First-principles data

r2SCAN+rVV10 gives Mo(100) + 5.1 H/nm² (adsorbed on the bare surface) (simulation cell with a 0.79 nm² cross-section parallel to the surface) (remark: a rebuilt layer, which a real surface needn't reach; from a provisional projection; r2SCAN+rVV10's magnetism here may be an artefact) an initial mean ICOHP of intact Mo–Mo backbonds, surface Mo later bonded to 1 added H of -2.21 eV and a mean ICOHP of the intact Mo–Mo back bonds after modification, for surface Mo bonded to 1 added H of -1.89 eV. DFT-HSE06 predicts that substitutional Ge on the Hf site (GeHf) in hafnon (hafnium orthosilicate) (charge +1, spin 1/2, about C1 symmetry, nucleus: O with 1 Si at 1.64 Å and 2 Hf at 2.15 to 2.24 Å, 2.53 Å from the atom with the most spin) has a ¹⁷O A_iso of -18.1 MHz, a ¹⁷O anisotropic HFCC A_aniso (A∥ = A_iso + 2A_aniso) of -19.1 MHz, a CQ(¹⁷O) of 2.21 MHz, an EFG asymmetry parameter η of 0.83, a spin-up minus spin-down electron count in the atom's Voronoi cell of 0.109 electrons and a local s-channel spin population (PAW-sphere projection) of 0.003 electrons. r2SCAN+rVV10 predicts that RP-phase Sr5Ti4O13 with 4 Ca_Sr per 2 f.u. (minimum-energy configuration among those examined, symmetry C2221, at zero applied stress) (remark: not checked against measurements) has an O character of the VBM of 0.98 and a Ti weight at the conduction band minimum (CBM) of 0.94. r2SCAN on HSE06 geometries gives substitutional Be on the B site adjacent to H in an interstitial position (Be(B)–H(i)) in c-boron nitride (charge -1, spin 1/2, about C3v symmetry, nucleus: N with 4 B at 1.56 to 1.58 Å, 3.09 Å from the atom with the most spin, mean of 3 alike) (remark: this charge is never the stable one) a ¹⁴N nuclear quadrupole coupling constant of -0.06 MHz and a spin-up minus spin-down electron count in the atom's Voronoi cell of 0.004 electrons. DFT-r2SCAN predicts that an O vacancy (VO) in zirconium orthosilicate (ZrSiO4) in I41/amd (total magnetic moment 1 μB for q = -1 and 0 μB for q = -2, metastable configuration at q = -1) (remark: the spin is unsure; a lower electronic state was found; this method missed its lab check) has a transition level ε(-/2-) measured from the VBM of 5.14 eV and a transition level ε(-/2-) measured down from the CBM of 0.10 eV. PBEsol on HSE06 geometries predicts that substitutional Si on the Hf site adjacent to substitutional Zr on the Hf site (SiHf–ZrHf) in hafnium dioxide (HfO2) in Pca21 (charge -1, spin 1/2, about C1 symmetry, nucleus: Zr with 7 O at 2.06 to 2.26 Å, part of the defect, 3.26 Å from the atom with the most spin) (remark: the electron may be partly the host's own) has a quadrupolar coupling constant of ⁹¹Zr of 26.2 MHz and a spin-up minus spin-down electron count in the atom's Voronoi cell of 0.011 electrons. DFT-HSE06 predicts that substitutional O on the P site adjacent to substitutional Si on the In site (OP–SiIn) in indium(III) phosphide (InP) (lowest-energy configuration for each charge state) has a relaxation volume ΔV_rel of the 0 charge state of -33.2 Å³, a minimum dE_f/dε over defect orientations for biaxial tensile strain in the (001) plane, charge state 0 of 62 meV/%, an upper bound over defect orientations of the formation energy change per unit tensile biaxial strain in the (001) plane, defect charge 0 of 277 meV/%, a strain sensitivity of the defect formation energy under [110] uniaxial tensile stress, signed minimum over orientations (q = 0) of -3 meV/% and a dE_f/dε for uniaxial stress ∥ [110] (ε > 0 in tension, q = 0, max. over orientations) of 158 meV/%. DFT-HSE06 predicts that substitutional O on the N site adjacent to substitutional Si on the Al site (ON–SiAl) in aluminum nitride (AlN) (charge +1, spin 1/2, about Cs symmetry, nucleus: Al with 4 N at 1.88 to 1.91 Å, 2.99 Å from the atom with the most spin, mean of 2 alike) (remark: this charge is never the stable one; the isotropic part lacks core polarization) has an isotropic component of the aluminum-27 hyperfine interaction of 5.59 MHz and a ²⁷Al anisotropic hyperfine constant b (A∥ = a + 2b) of 1.13 MHz.